DFT (PBEsol) run on calcium fluoride in No. 225, Fᵢ⁰ center, 24-atom cell finished: largest displacement of a host atom = 0.084 Å
DFT-LDA run on Si2SnGe in Pmm2 finished: theoretical energy gap between occupied and unoccupied states = 0.164 eV
PBE+D3(BJ) run on AlInN2 in Pmc21 (remark: doubtful: it includes the strain energy of another functional's geometry) finished: InN–AlN mixing energy (P63mc endmembers as reference) = 39.02 meV/atom
DFT-LDA run on GaAl3P4 in Cc finished: theoretical Eg = 1.44 eV